compound; case; method; remark; formation energy referenced to gas-phase CH₄ and H₂ [eV]
C2 on Al/Co-terminated CoAl(110) at an initial Al adatom coverage of 14.3 × 10¹⁴ cm⁻²; in-plane cell area 0.91 nm²; RPBE//rev-vdW-DF2; "the same calculation in rev-vdW-DF2 missed its lab check on clean surfaces; an adsorbed state may be short-lived"; 4.35
Ir(100) with adsorbed CH₂CHC; -; r2SCAN+rVV10//rev-vdW-DF2; the same calculation in rev-vdW-DF2 missed its lab check; 2.28